Calculated properties

| Formula | Symmetry | Case | Functional | Remark | Result |
|---|---|---|---|---|---|
| K5AuBi2 | R-3m | neutral K-on-Au antisite, 32-atom cell | B1WC | doubtful | computed widest DOS gap near the Fermi level E_F 0.958 eV; computed E_gap (HOMO-LUMO) 0.958 eV |
| CdZn5Te6 | R3 | - | DFT-r2SCAN | - | computed widest DOS gap near the Fermi level E_F 1.639 eV; computed E_gap (HOMO-LUMO) 1.639 eV |
| ordered FrCl0.25Br0.75 | Pm-3m | neutral francium vacancy (next to 6 Br), 32 atoms per supercell | r2SCAN+D3(BJ)-ATM | - | computed widest DOS gap near the Fermi level E_F 4.552 eV; computed E_gap (HOMO-LUMO) 0.000 eV |
| inverse spinel Mg2TiO4 | Imma | neutral magnesium vacancy (4-fold site), 28 atoms per supercell | r2SCANh | - | computed widest DOS gap near the Fermi level E_F 1.821 eV; computed E_gap (HOMO-LUMO) 0.000 eV; net magnetic moment of the simulation cell (spin only) 2 Bohr magnetons; largest atomic spin magnetic moment 0.510 Bohr magnetons |